DFT results

the reaction of adsorbed BH<sub>3</sub> with adsorbed F to give adsorbed BH<sub>2</sub> and adsorbed HF on Mo(321) pre-covered with 10.8 F atoms per nm² (A = 1.11 nm²) was studied in r2SCAN+rVV10//rev-vdW-DF2 (remark: the same calculation in rev-vdW-DF2 missed its lab check on clean surfaces' barriers; it binds differently on the clean surface), where its transition-state destabilization relative to the clean surface, both energies referenced to the gas (positive = less stable) equals 1.99 eV.
Within RPBE//rev-vdW-DF2, the reaction Rh(CH2CHCHCH2)(Cp)* + O* → Rh(CH2CHCHCH2)* + cyclo[CH(O)CHCHCHCH]* on Rh(211) precovered with 7.9 O per nm² (1.78 nm² cell) (remark: the surface itself rearranges; the layer rearranges into a higher form than its reference, and a lower one may exist; the clean surface's value is doubtful; only an estimate, as no saddle converged; the clean surface's cell may differ in width) is found to have a transition-state destabilization relative to the clean surface, both energies referenced to the gas (positive = less stable) of 4.11 eV.
the reaction HI* → H* + I* on Ru(0001) precovered with 2.9 tmm per nm² (1.02 nm² cell, tmm: trimethylenemethane) was studied in rev-vdW-DF2 (remark: this method missed its lab check on clean surfaces' barriers; the clean surface's value is doubtful; it binds differently on the clean surface), where its transition-state destabilization relative to the clean surface, both energies referenced to the gas (positive = less stable) equals 0.75 eV.
the decomposition of AlCl3* to AlCl2* + Cl* over Al/Sc-terminated Al3Sc(111) in the presence of preadsorbed atomic iodine (5.2 atoms/nm²) (surface cell area 1.16 nm²) was studied in rev-vdW-DF2 (remark: this method missed its lab check on clean surfaces' barriers; the saddle has no imaginary mode on a rigid slab; the layer rearranges into a higher form than its reference, and a lower one may exist; it binds differently on the clean surface), where its transition-state destabilization relative to the clean surface, both energies referenced to the gas (positive = less stable) equals 1.08 eV.
the reaction Ir(EtCp)(chd)* → Ir(cyclo[C(CHCH3)CHCHCHCH])(chd)* + H* on Ir(211) precovered with 1.6 (EtCp) per nm² (1.82 nm² cell, chd: 1,3-cyclohexadiene) was studied in r2SCAN+rVV10//rev-vdW-DF2 (remark: the same calculation in rev-vdW-DF2 missed its lab check on clean surfaces' barriers; it binds differently on the clean surface; the clean surface's value is doubtful), where its transition-state destabilization relative to the clean surface, both energies referenced to the gas (positive = less stable) equals 2.52 eV.